{"formula": "Sn6CuAu5", "sg": "C2/m", "xc": "r²SCAN", "remark": "doubtful: it includes the strain energy of another functional's geometry", "ΔH_f [eV per atom]": -0.1}
{"formula": "CsSeO4", "sg": "I4_1/amd", "case": "neutral v(Se) center, 24 atoms/cell", "xc": "GGA-PBEsol", "DOS within ~0.4 eV of E_F [states/eV per atom]": 0.551}
{"formula": "Al3InAs2Sb2", "sg": "Pmm2", "xc": "GGA-PBE", "mean atomic volume [Å3/atom]": 28}
{"formula": "ilmenite-type TiNiO3", "xc": "HSE03", "computed E_g [eV]": 3.7}
{"formula": "K", "case": "(110)-oriented film, ~11 Å thick", "xc": "GGA-PBEsol", "computed E_g [eV]": 0.0}
{"formula": "PdFe", "sg": "P-6m2", "lab value": "PdFe (CuAuI type, P4/mmm): ordered moment = 2.85 μB (for Fe)", "xc": "GGA-PBE", "DOS within ~0.2 eV of E_F [states/eV per atom]": 0.985, "average v_F [10⁵ m/s]": 3.222, "spin polarisation in the vicinity of the Fermi level [%]": -71.40, "largest local magnetic moment (spin contribution) [Bohr magnetons]": 2.914}
{"formula": "ScSb3Te6", "sg": "Cm", "case": "neutral Te vacancy (site 3 of 6), 30-atom cell, from the pure elements", "xc": "LDA", "remark": "doubtful: it includes the strain energy of another functional's geometry", "formation energy [eV]": 3.2}
{"formula": "SiPb", "sg": "P6_3mc", "xc": "GGA-PBE", "length of lattice vector a [Å]": 4.429, "unit-cell parameter c [Å]": 7.283, "mass per unit volume [g cm⁻³]": 6.314, "average nearest-neighbor distance ⟨d_NN⟩ [Å]": 2.715, "minimum nearest-neighbour distance [Å]": 2.715}